When a free-standing 0.83 nm thick (10-10) film of Al3Ir in P63/mmc (7 atomic layers, both faces Al-terminated, 300 K, current along [1-210], by projection on atomic spheres) is calculated with DFT (r2SCAN), the share of the ballistic conductance (layer 1 from the top, Al) is 8.1 %, the share of the ballistic conductance (layer 2 from the top, Al/Ir) is 19.7 %, the share of the ballistic conductance (layer 3 from the top, Al/Ir) is 20.2 %, the share of the ballistic conductance (layer 4 from the top, Al) is 3.9 %, the share of the ballistic conductance (layer 5 from the top, Al/Ir) is 20.3 % and the share of the ballistic conductance (layer 6 from the top, Al/Ir) is 19.8 %.